Calculations on the Σ19 (32-50)[0001] symmetric tilt grain boundary in hcp Ru with r2SCAN (remark: a lower structure may exist) yield a minimum Ru-Ru distance of 2.37 Å.
Calculations on the surface reaction cyclo[C(CH2CH3)(SiCl3)CHCHCHCH](ads) → EtCp(ads) + SiCl3(ads) on Ni-terminated δ-Ni2Si(100) (b < a < c setting) with RPBE//rev-vdW-DF2 (remark: only an estimate, as no saddle converged) yield an activation energy from the adsorbed reactant of 1.22 eV and an energy of the activated complex relative to the reactant in the gas phase of 0.83 eV.